Calculated properties

According to DFT-r2SCAN, Pr₄PtP₃ [Pm3̄m] (remark: 4f moments left out) has a net moment of 0.00 μB/atom.

According to DFT-r2SCAN, EuCuP [P6₃/mmc] has a net moment of 2.34 μB/atom.

At the DFT-r2SCAN level, LaCoSi [P4/nmm] shows a net moment of 0.00 μB/atom.

According to DFT-r2SCAN, Mg₂GaB₃ [P3̄m1] has a net moment of 0.00 μB/atom.

At the DFT (LDA) level, RaBaO₂ [P3̄m1] shows a net moment of 0.00 μB/atom.

At the DFT-r2SCAN level, TlYO₃ [R3̄] shows a net moment of 0.00 μB/atom.

According to DFT-r2SCAN, Th2N2Te [P-3m1] has a net moment of 0.00 μB/atom.

According to DFT-r2SCAN, Ir₂Ga₃ [P3̄m1] has a net moment of 0.00 μB/atom.

According to DFT-r2SCAN, Lu₂Cu₂In [P4/mbm] has a net moment of 0.00 μB/atom.

According to r2SCAN+rVV10, HgIn₂S₄ [P2₁/m] has a net moment of 0.00 μB/atom.

At the DFT-PBEsol level, Sc₂Rh₅B₂Te [P4/mbm] shows a net moment of 0.00 μB/atom.

At the DFT-r2SCAN level, AcMgSi [P6₃/mmc] shows a net moment of 0.24 μB/atom.

At the DFT-r2SCAN level, rock-salt KBr [Fm3̄m] shows a net moment of 0.00 μB/atom.

According to DFT-r2SCAN, Ti₂Cd₂N [P3̄m1] has a net moment of 0.00 μB/atom.

At the DFT-PBE level, BaLaRh4 [F-43m] shows a net moment of 0.00 μB/atom.

At the r2SCAN+U level, CsAgCrO₅ [P2₁/m] shows a net moment of 0.00 μB/atom.

At the r2SCAN+rVV10 level, beta-CuN₃ shows a net moment of 0.00 μB/atom.

At the r2SCAN+rVV10 level, CsPd2Pb3 [P-6m2] shows a net moment of 0.00 μB/atom.

According to DFT-r2SCAN, ScZnPO [R3̄m] has a net moment of 0.00 μB/atom.

At the DFT-r2SCAN level, ScNi₃ [P6₃/mmc] shows a net moment of 0.14 μB/atom.

According to DFT-r2SCAN, KTmS₂ [R3̄m] (remark: 4f moments left out) has a net moment of 0.00 μB/atom.

At the r2SCAN+rVV10 level, RbSnBr₃ [Pna2₁] shows a net moment of 0.00 μB/atom.

According to DFT-r2SCAN, Li3ScBr6 [C2] has a net moment of 0.00 μB/atom.

According to r2SCAN+rVV10, Na₃ScBr₆ [P2₁/c] has a net moment of 0.00 μB/atom.

According to r2SCAN+rVV10, ThSnF₈ [P4bm] has a net moment of 0.00 μB/atom.

According to r2SCAN+rVV10, Cs₂SiSe₃ [C2/m] has a net moment of 0.00 μB/atom.

According to DFT-r2SCAN, ThUSi [P21/m] has a net moment of 0.69 μB/atom.

According to r2SCAN+D4, CdI [P2₁/m] has a net moment of 0.00 μB/atom.

At the DFT-r2SCAN level, B-Ta₂O₅ [C2/c] shows a net moment of 0.00 μB/atom.

According to DFT-r2SCAN, Sr₃LaRhO₆ [R3̄c] has a net moment of 0.00 μB/atom.

At the DFT-r2SCAN level, pyrochlore Sm₂Hf₂O₇ (remark: 4f moments left out) shows a net moment of 0.00 μB/atom.

According to vdW-DF3-opt2, Pb2Zn(BO3)2 [R-3] has a net moment of 0.00 μB/atom.